Computed values

| formula | symmetry | case | theory | remark | surface energy [J/m²] |
|---|---|---|---|---|---|
| RbZnInAs2 (100) surface | C2/m | 6.7 Å thin film | r2SCAN meta-GGA | - | 0.37 |
| UIrSn | P-62m | (10-10) surface, 6.3 Å film | HSE06 hybrid DFT | doubtful: it includes the strain energy of another functional's geometry | 1.56 |
| Mg4La2IrRh | Amm2 | (010) surface, 10.4 Å film | PET-OMAD-S (machine-learned potential) | - | 0.94 |
| CaBi (110) surface | P4/mmm | 7.9 Å thin film | PET-MAD-S 1.6 (machine-learned potential) | - | 0.52 |